First-principles data

Formula & Space group & Functional & Result \\
\hline
hexagonal BiAuYb & P6$_{3}$mc & r²SCAN+rVV10 & unscreened free-carrier plasma energy ħω_p 1.83 eV; minimum Drude plasma frequency over polarization directions 1.45 eV; lowest bulk plasmon energy 12.23 eV; solar-weighted absorptance of an optically thick sample 52 %; visible transmittance T$_{vis}$ at a film thickness of 10 nm 20 %; hyperbolic bandwidth 0.00 eV \\
orthorhombic Au$_{3}$P & Pmmn & DFT-r2SCAN & resistivity–mean free path product along the worst axis 33.5 ×10⁻¹⁶ Ω m² \\